Relaxed structures from a DFT study of these cases:
- Ag in place of one Ni atom in the top plane of the ferromagnetic Ni(111) surface
- Ag in place of one Ni atom 2.0 Å below the ferromagnetic Ni(111) surface
- Ag in place of one Ni atom 4.0 Å below the ferromagnetic Ni(111) surface

They can include metastable forms, forms that only their symmetry keeps from distorting, and reference structures, such as a clean host or a free molecule. Many lattices were held, and may come from another functional. Learned potentials proposed many of the starting structures, and made any amorphous part.

A slab (1 Ag and 53 Ni atoms, net moment 31.1 μB), relaxed in rev-vdW-DF2 with the first 18 atoms held:
54
Lattice="7.4071 0 0 -3.7035 6.4147 0 0 0 23.6" pbc="T T F"
Ni 0 1.425 5.5
Ni 2.469 1.425 5.5
Ni 4.938 1.425 5.5
Ni -1.234 3.564 5.5
Ni 1.234 3.564 5.5
Ni 3.703 3.564 5.5
Ni -2.469 5.702 5.5
Ni 0 5.702 5.5
Ni 2.469 5.702 5.5
Ni 1.234 0.713 7.516
Ni 3.704 0.713 7.516
Ni 6.172 0.713 7.516
Ni 0 2.851 7.516
Ni 2.469 2.851 7.516
Ni 4.938 2.851 7.516
Ni -1.234 4.989 7.516
Ni 1.234 4.989 7.516
Ni 3.704 4.989 7.516
Ni 0 0.002 9.531
Ni 2.469 0 9.528
Ni 4.938 0.002 9.531
Ni -1.235 2.138 9.537
Ni 1.233 2.137 9.531
Ni 3.705 2.137 9.531
Ni -2.468 4.276 9.531
Ni -0.002 4.276 9.531
Ni 2.469 4.276 9.537
Ni 2.469 1.424 11.547
Ni 3.708 3.561 11.55
Ni -2.468 5.702 11.547
Ni -0.002 5.702 11.547
Ni 2.468 5.707 11.55
Ni -0.002 1.427 11.563
Ni 4.939 1.426 11.563
Ni -1.235 3.562 11.563
Ni 1.229 3.561 11.55
Ni 3.7 4.987 13.55
Ni 1.233 0.714 13.569
Ni 3.704 0.714 13.569
Ni 6.172 0.725 13.6
Ni -0.011 2.845 13.6
Ni 4.948 2.845 13.6
Ni 2.468 2.854 13.55
Ni -1.235 4.988 13.569
Ni 1.237 4.987 13.55
Ni 2.469 0.001 15.575
Ni 1.283 2.135 15.559
Ni 3.654 2.136 15.559
Ni -2.491 4.321 15.558
Ni 0.021 4.321 15.559
Ni 2.469 4.277 15.551
Ni -3.676 6.374 15.559
Ni 1.207 6.374 15.559
Ag -1.235 2.139 16.073

A slab (1 Ag and 53 Ni atoms, net moment 31.1 μB), relaxed in rev-vdW-DF2 with the first 18 atoms held:
54
Lattice="7.4071 0 0 -3.7035 6.4147 0 0 0 23.6" pbc="T T F"
Ni 0 1.425 5.5
Ni 2.469 1.425 5.5
Ni 4.938 1.425 5.5
Ni -1.234 3.564 5.5
Ni 1.234 3.564 5.5
Ni 3.703 3.564 5.5
Ni -2.469 5.702 5.5
Ni 0 5.702 5.5
Ni 2.469 5.702 5.5
Ni 1.234 0.713 7.516
Ni 3.704 0.713 7.516
Ni 6.172 0.713 7.516
Ni 0 2.851 7.516
Ni 2.469 2.851 7.516
Ni 4.938 2.851 7.516
Ni -1.234 4.989 7.516
Ni 1.234 4.989 7.516
Ni 3.704 4.989 7.516
Ni -1.235 2.142 9.532
Ni 1.238 2.141 9.526
Ni 3.699 2.141 9.526
Ni -2.468 4.277 9.542
Ni -0.001 4.277 9.542
Ni 2.469 4.272 9.526
Ni -3.701 6.413 9.532
Ni -1.235 6.414 9.542
Ni 1.231 6.413 9.532
Ni 0.027 1.443 11.519
Ni 4.909 1.443 11.518
Ni 2.468 5.67 11.519
Ni 2.468 1.428 11.563
Ni -1.235 3.562 11.577
Ni 1.235 3.564 11.564
Ni 3.701 3.564 11.563
Ni -2.472 5.704 11.577
Ni 0.001 5.704 11.577
Ni 1.281 0.712 13.612
Ni 3.654 0.712 13.612
Ag 6.171 0.713 13.622
Ni 0.02 2.895 13.612
Ni 2.467 2.852 13.595
Ni 4.914 2.895 13.612
Ni 3.728 4.95 13.612
Ni -1.236 4.99 13.611
Ni 1.207 4.95 13.612
Ni 2.468 0 15.629
Ni 1.227 2.136 15.605
Ni 3.707 2.136 15.605
Ni -2.47 4.277 15.629
Ni -0.002 4.278 15.629
Ni 2.467 4.283 15.605
Ni -1.237 2.184 15.708
Ni -3.666 6.393 15.708
Ni 1.194 6.393 15.708

A slab (1 Ag and 53 Ni atoms, net moment 31.1 μB), relaxed in rev-vdW-DF2 with the first 18 atoms held:
54
Lattice="7.4071 0 0 -3.7035 6.4147 0 0 0 23.6" pbc="T T F"
Ni 0 1.425 5.5
Ni 2.469 1.425 5.5
Ni 4.938 1.425 5.5
Ni -1.234 3.564 5.5
Ni 1.234 3.564 5.5
Ni 3.703 3.564 5.5
Ni -2.469 5.702 5.5
Ni 0 5.702 5.5
Ni 2.469 5.702 5.5
Ni 1.234 0.713 7.516
Ni 3.704 0.713 7.516
Ni 6.172 0.713 7.516
Ni 0 2.851 7.516
Ni 2.469 2.851 7.516
Ni 4.938 2.851 7.516
Ni -1.234 4.989 7.516
Ni 1.234 4.989 7.516
Ni 3.704 4.989 7.516
Ni 1.234 2.14 9.54
Ni -1.207 2.155 9.499
Ni 3.675 2.155 9.499
Ni 0.001 4.276 9.54
Ni 2.467 4.276 9.54
Ni 1.234 6.382 9.499
Ni 2.47 0.001 9.552
Ni 7.406 0.001 9.552
Ni 4.938 4.275 9.551
Ni 0.048 1.424 11.587
Ni 2.418 1.425 11.587
Ag 4.936 1.426 11.597
Ni -1.212 3.608 11.587
Ni 1.233 3.564 11.579
Ni 3.678 3.608 11.587
Ni -2.47 5.702 11.591
Ni -0.027 5.66 11.587
Ni 2.494 5.66 11.587
Ni 1.233 0.708 13.633
Ni -0.004 2.85 13.612
Ni 2.47 2.85 13.612
Ni -1.24 4.992 13.633
Ni 1.233 4.993 13.612
Ni 3.707 4.992 13.633
Ni 3.672 0.696 13.695
Ni 6.201 0.696 13.694
Ni 4.936 2.886 13.694
Ni -1.23 2.142 15.649
Ni 1.234 2.141 15.616
Ni 3.696 2.142 15.649
Ni 0.001 4.276 15.616
Ni 2.466 4.275 15.616
Ni 1.233 6.409 15.649
Ni -2.47 4.289 15.659
Ni -3.695 6.409 15.659
Ni -1.246 6.409 15.659
